Simulation summary

formula	space group	system	functional	remark	result
Mg<sub>2</sub>Ac<sub>4</sub>Ni<sub>2</sub>O<sub>11</sub>N	Pm, #6	dopants close together	hybrid DFT (HSE06)	doubtful	theoretical largest spacing between adjacent energy levels near the Fermi level 1.453 eV
AuCu<sub>2</sub>SiS<sub>4</sub>	I-42m, #121	-	DFT (PBEsol)	without LO-TO splitting	highest optical phonon frequency at Γ 498 cm⁻¹
SrCoO<sub>6</sub>At	P312, #149	neutral O self-interstitial, 27-atom simulation cell	DD-RSH-CAM	-	theoretical gap between the highest occupied and lowest unoccupied levels 3.146 eV; net spin magnetic moment per cell 2 μB
germanium(IV) selenide	I-42d, #122	substitutional W impurity at the Ge site, substitution level 1/10	DFT (LDA)	doubtful: it includes the strain energy of another functional's geometry	ΔE<sub>sub</sub> 1.3 eV
MoNi2Si2	P4/mbm	(100) surface, 16.8 Å film	hybrid DFT (HSE06)	doubtful: it includes the strain energy of another functional's geometry	γ<sub>surf</sub> 2.6 J/m^2
BaCu<sub>2</sub>Ga<sub>5</sub>(010) surface	Immm, #71	14.2 Å slab	DFT (PBEsol)	-	γ<sub>surf</sub> 1.0 J/m^2
NiAlCu<sub>3</sub>	Cm, #8	-	DFT (r2SCAN)	-	mean atomic volume 12 A^3/atom
Mn<sub>3</sub>Pt<sub>2</sub>Ni<sub>5</sub>	Pmmm, #47	-	DFT (PBEsol)	-	mean atomic volume 12 A^3/atom
HfFe<sub>5</sub>	F-43m, #216	substitutional Ni impurity at the Fe site (16-fold site), substitution level 1/20	DFT (PBEsol)	-	ΔE<sub>sub</sub> 0.1 eV
Sc<sub>3</sub>CoAu<sub>2</sub>	P4/mmm, #123	neutral antisite Au on the Sc sublattice (14-fold site), 24-atom supercell, elemental reference states	DFT (r2SCAN)	-	ΔE<sub>f</sub> 1.0 eV
TiCoAgAl(110) surface	P4mm, #99	4.0 Å slab	DFT (PBEsol)	-	γ<sub>surf</sub> 1.7 J/m^2
Mg9In2Al	P4/mmm	Ga substituting for Mg (site 1 of 4), 1 in 36	MACE-MPA-0 (machine-learned potential)	-	ΔE<sub>sub</sub> -0.2 eV
In<sub>5</sub>AlAs<sub>6</sub>	P-1, #2	neutral In vacancy (site 1 of 3), 36-atom simulation cell	HISS	-	density of states within about 0.4 eV of the Fermi energy 0.270 states/eV per atom
NiCo<sub>2</sub>Ge<sub>2</sub>	P-6m2, #187	-	MACE-MPA-0 (machine-learned potential)	not the ground state	bulk elastic modulus 174 GPa
calcium iridate	R-3, #148	-	DFT (PBEsol)	-	density of states within about 0.2 eV of the Fermi energy 0.677 states/eV per atom; spin polarization near the Fermi level -16.87 %; max. atomic spin moment m<sub>s</sub> 0.327 μB
In3GaTeSe3	Cm	S substituting for Te (next to 3 In), 1 in 6	r²SCAN+D3(BJ)-ATM	doubtful: it includes the strain energy of another functional's geometry	ΔE<sub>sub</sub> -0.9 eV
W<sub>5</sub>Mo<sub>4</sub>(100) surface	C2/m, #12	18.9 Å slab	HISS	-	density of states within about 0.2 eV of the Fermi energy 0.596 states/eV per atom
HfTaGe	Pnma, #62	-	DFT (PBEsol)	-	density of states within about 0.4 eV of the Fermi energy 0.497 states/eV per atom
HfNb<sub>2</sub>CN<sub>2</sub>	I4mm, #107	-	hybrid DFT (HSE06)	-	theoretical band gap 0.0 eV
Ir<sub>3</sub>PtGa<sub>4</sub>(110) surface	P4/mmm, #123	6.2 Å slab	DFT (r2SCAN)	-	theoretical band gap 0.0 eV
KAg<sub>2</sub>PSe<sub>4</sub>(100) surface	I-42m, #121	6.8 Å slab	DFT (r2SCAN)	-	VBM depth below vacuum 4.9 eV
HfTi<sub>4</sub>Te<sub>10</sub>	P-3m1, #164	substitutional S impurity at the Te site (site 5 of 5), substitution level 1/30	PET-OMat-S (machine-learned potential)	doubtful: it includes the strain energy of another functional's geometry	ΔE<sub>sub</sub> -0.8 eV
Ru2Co3	-	(001) film, about 13 Å thick ({110} on the underlying cubic axes)	DFT (r2SCAN)	-	net magnetization 1.5 Bohr magnetons per atom
Cd<sub>2</sub>Zn<sub>2</sub>Se<sub>3</sub>Te	C2, #5	substitutional Bi impurity at the Te site, substitution level 1/4	BEEF-vdW	-	ΔE<sub>sub</sub> 2.0 eV